Q: What does Stillinger-Weber (force field) give for S4TeZn5 (P3m1) (under uniaxial strain of -2% in the [1-100] direction)?
A: The energy relative to the unstrained cell is 3.345 meV/atom and the uniaxial stress, positive in tension is -2.401 GPa.

Q: What does DFT (PBEsol) give for aluminum monophosphide (AlP) (P4_2/mnm) (under uniaxial strain of +1.5% in the [001] direction)?
A: The energy relative to the unstrained cell is 1.775 meV/atom and the uniaxial stress, positive in tension is 1.782 GPa.

Task: estimate the rigid-ion Morse (force field) result for barium zinc oxide (BaZnO2) (P3_121) (under uniaxial strain of -2% in the [1-100] direction).
Answer: energy relative to the unstrained cell 1.560 meV/atom and uniaxial stress, positive in tension -1.451 GPa

Q: What does r2SCAN meta-GGA give for cubic diamond (carbon) (+1.5% (110) biaxial strain)?
A: The energy relative to the unstrained cell is 9.721 meV/atom and the mean in-plane stress, positive in tension is 17.86 GPa.

Task: estimate the DFT (PBEsol) result for strontium hafnium oxide (SrHfO3) (Cmcm) (-1.5% (001) biaxial strain).
Answer: energy relative to the unstrained cell 5.666 meV/atom and mean in-plane stress, positive in tension -4.645 GPa

Task: estimate the r2SCAN+D3(BJ) result for BiI2O2Y (P4mm) (+1% (001) biaxial strain).
Answer: energy relative to the unstrained cell 2.066 meV/atom and mean in-plane stress, positive in tension 1.366 GPa

Task: estimate the optPBE-vdW result for cubic CaSiO3 perovskite (Pm-3m) (+3% biaxial strain in the (110) plane).
Answer: energy relative to the unstrained cell 24.44 meV/atom and mean in-plane stress, positive in tension 13.51 GPa

Task: estimate the DFT-LDA result for tetragonal zircon bismuth vanadium tetraoxide (I4_1/amd) (-0.8% (001) biaxial strain).
Answer: energy relative to the unstrained cell 1.173 meV/atom and mean in-plane stress, positive in tension -1.700 GPa

Q: What does PET-OMAD-S (machine-learned potential) give for Nb2RhV (P4/mmm) (+3% (001) biaxial strain)?
A: The energy relative to the unstrained cell is 25.14 meV/atom and the mean in-plane stress, positive in tension is 8.367 GPa.

Q: What does MACE-MPA-0 (machine-learned potential) give for Br2O2Sr2Zn (C2/m) (-1% (100) biaxial strain)?
A: The energy relative to the unstrained cell is 0.943 meV/atom and the mean in-plane stress, positive in tension is -0.689 GPa.

Task: estimate the DFT (PBEsol) result for Al2As2InN (P3m1) (-1.5% (0001) biaxial strain).
Answer: energy relative to the unstrained cell 5.145 meV/atom and mean in-plane stress, positive in tension -2.686 GPa

Q: What does GAM give for CdHg2Te4Zn (P-4m2) (+1% (110) biaxial strain)?
A: The energy relative to the unstrained cell is 0.569 meV/atom and the mean in-plane stress, positive in tension is 0.332 GPa.